First-principles data

## Fe6PtGe (space group P4/mmm), -2.4% uniaxial strain along [001]
PBE results
density of states within about 0.2 eV of the Fermi level: 0.750 states/eV per atom
spin polarisation near the Fermi level: -30.77 %
largest spin moment on one atom: 2.609 μB
energy relative to the unstrained cell: 1.017 meV/atom
uniaxial stress, positive in tension: -1.127 GPa

## NaZnCO3F (space group P-6m2), at 2 GPa
PBE results
calculated band gap: 2.15 eV

## NaO10Sr2Ta3 (space group P4/mmm, no. 123)
PBE results
lowest optical phonon at the zone centre (negative if imaginary): -113.0 cm⁻¹

## 8H-silicon carbide (space group P6_3mc, no. 186), +1% uniaxial strain along [1-100], other dimensions held
Vashishta (force field) results
energy relative to the unstrained cell: 1.283 meV/atom
uniaxial stress, positive in tension: 3.928 GPa

## chalcopyrite magnesium silicon nitride, +1% uniaxial strain along [001], other dimensions held
PBEsol results
mean distance to the nearest neighbour: 1.844 Å
shortest distance from Mg to its first shell of neighbours: 2.104 Å
longest distance from Mg to its first shell of neighbours: 2.104 Å

## AlH3 (space group Pnnm), -4.5% biaxial strain in the (010) plane, other dimensions held
PET-OMat-S+D3(BJ) (machine-learned potential) results
energy relative to the unstrained cell: 13.36 meV/atom
mean in-plane stress, positive in tension: -5.454 GPa

## FeVO4 (space group Cmmm)
PET-OMat-S (machine-learned potential) results
remark: without LO-TO splitting
highest zone-center phonon: 726 cm⁻¹

## LiGaSTe (space group Pm)
PBEsol results
remark: doubtful: the cell's symmetry or starting geometry may have kept it from a lower structure
density of states within about 0.2 eV of the Fermi level: 0.162 states/eV per atom

## Zn2GaAl3O8 (space group Cm), on the lattice of Zn2InAl3O8
r2SCAN+rVV10 results
calculated band gap: 2.50 eV

## NiPS4 (space group C2/m, no. 12)
optB88-vdW results
calculated band gap: 0.00 eV

## PdPt5Ge3 (space group Amm2), at 12 GPa
PBEsol results
longest distance from Ge to its first shell of neighbours: 2.679 Å
change in volume: -4.964 %

## CdO2SV (space group P4/mmm, no. 123)
PBE results
lattice constant a: 3.729 Å
lattice constant c: 5.152 Å
density: 5.270 g/cm³
mean distance to the nearest neighbour: 2.161 Å